iridium, +3.6% uniaxial strain along [001] by PBE => ab-plane ρ × λ 3.912 10⁻¹⁶ Ω m², c-axis resistivity–mean free path product 3.516 10⁻¹⁶ Ω m², strain-induced change in total energy 24.60 meV atom⁻¹, uniaxial stress σ (positive in tension) 14.47 GPa
hexagonal tungsten carbide, +3% biaxial strain in the (0001) plane by r2SCAN => ab-plane ρ × λ 23.24 10⁻¹⁶ Ω m², c-axis resistivity–mean free path product 40.15 10⁻¹⁶ Ω m², strain-induced change in total energy 49.88 meV atom⁻¹, ⟨σ$_{∥}$⟩ (tension positive) 23.91 GPa
NiAgIr$_{2}$ (space group P4/mmm, tetragonal), on the lattice of NiAgCu2 by r2SCAN => ab-plane ρ × λ 4.599 10⁻¹⁶ Ω m², c-axis resistivity–mean free path product 5.218 10⁻¹⁶ Ω m²
delta′-niobium mononitride (space group P6$_{3}$/mmc, hexagonal) by PBEsol => ab-plane ρ × λ 24.02 10⁻¹⁶ Ω m², c-axis resistivity–mean free path product 16.23 10⁻¹⁶ Ω m²